Calculated properties

compound & case & functional & remark & relative Gibbs energy of the pre-reactive complex (25 °C, separated reactants as zero) [kJ/mol] & ΔG(separated reactants → intermediate adduct) at 25 °C [kJ/mol] & Gibbs energy of the second transition state relative to the separated reactants (Ge-O forms, Si-Ge breaks, O-O breaks and 2 H transfers, 25 °C) [kJ/mol] & relative Gibbs energy of the post-reaction complex (25 °C, separated reactants as zero) [kJ/mol] \\
\hline
Si–Ge bond oxidation by H$_{2}$O$_{2}$ in aqueous solution for the Si(OSiH$_{3}$)$_{2}$(GeH$_{3}$)-GeH$_{3}$ cluster model of SiGe beneath its native oxide & explicit solvation by 3 extra waters, 1 molar etchant, oxidation in more than one elementary step & ωB97M-V/C-PCM//B3LYP-D4 & this method missed its lab check & 42.2 & 79.9 & 111.3 & -436.3 \\